| Crystal | Space group | Case | Method | log10 Li self-diffusivity (or upper limit) in MD simulations with a universal machine-learned force field at T = 600 K and 2% Li-site vacancy concentration [cm²/s] | log₁₀ σ_Li (ionic, 600 K, 2% of Li sites vacant, universal-potential MD, value or upper limit) [S/cm] | Arrhenius activation energy of lithium diffusivity with 2% of lithium sites unoccupied from MD simulations using a foundation potential [eV] |
|---|---|---|---|---|---|---|
| ZnLi4S3 | Imm2 | element: Li, temperature: 600, vacancies: 2 | PET-MAD, by classical dynamics | -6.42 | -1.39 | 0.51 |
| Y2LiRbO4 | P2/m | element: Li, temperature: 600, vacancies: 2 | PET-MAD, by classical dynamics | -5.51 | -0.97 | 0.30 |
| Li6O2Te | Fd-3m | element: Li, temperature: 600, vacancies: 2 | PET-MAD, by classical dynamics | -5.89 | -0.59 | 0.24 |